compound	case	theory	remark	result
hydroxylated monoclinic HfO2 (-111) facet with 2.3 terminal OH and 2.3 μ-OH groups per nm²	Ta atom (in C8H24N4Ta; bonded to 4 N, and to 2 O of the surface) of the adsorbed product of the step O-H* + Ta(NMe2)5 → O-Ta(NMe2)4* + HNMe2, areal coverage of 0.76 per square nanometer	HSE06 ΔSCF on r2SCAN+rVV10 geometries	not checked against measurements; the product may have lower forms; less sure for a transition metal in a compound	Ta 4f7/2 CLS relative to Ta with 5 N neighbors in gaseous Ta(N(CH3)2)5 0.84 eV
OH-terminated m-ZrO2(-111) (4.5 bridging OH nm⁻²)	Ta atom (in C10H31N5Ta; bonded to 5 N, and to O of the surface) of reacted Ta(NMe2)5 (turned into C10H31N5Ta (with H from the slab, on O)), areal coverage of 0.75 per square nanometer	r2SCAN ΔSCF on r2SCAN+rVV10 geometries	not checked against measurements; other products may be lower; less sure for a transition metal in a compound	Ta 4f7/2 CLS relative to Ta with 5 N neighbors in gaseous Ta(N(CH3)2)5 0.14 eV; initial-state part of the Ta 4f7/2 shift (relative to Ta bonded to 5 N in gaseous Ta(NMe2)5) 1.01 eV; final-state (screening) part of the Ta 4f7/2 shift (relative to Ta bonded to 5 N in gaseous Ta(NMe2)5) -0.87 eV
non-crystalline Ta2O5 carrying 4.7 OH per nm² of surface	Ta atom (in C12H29N3Ta; bonded to 3 N, and to 2 O of the surface) of the adsorbed product of the step O-H* + Ta(NtBu)(NEt2)3 → O-Ta(NtBu)(NEt2)2* + HNEt2, areal coverage of 0.79 per square nanometer	PBEsol ΔSCF on r2SCAN+rVV10 geometries	not checked against measurements; one small patch, and a learned potential made the glass; the surface is metastable, as it has a lower form; the product may have lower forms; less sure for a transition metal in a compound	core-level Ta 4f7/2 binding-energy shift (relative to Ta bonded to 4 N in gaseous Ta(NtBu)(NEt2)3) -0.54 eV
θ-TaN(0001), with a full layer of NH in the places of the next N	Ta atom (in Cl3H2NTa; bonded to N and 3 Cl, and to N of the surface) of the adsorbed product of the step N-TaCl4* + NH2 → N-TaCl3(NH2)* + Cl (earlier: TaCl5 binds at N-H and loses Cl as HCl), areal coverage of 1.12 per square nanometer	RPBE ΔSCF on r2SCAN+rVV10 geometries	its lab check passed, but had no case like this; an idealized termination; the slab is probably too thin, so it may be 0.4 eV off; the product may have lower forms; less sure for a transition metal in a compound	Ta 4f7/2 BE shift from the substrate signal 1.02 eV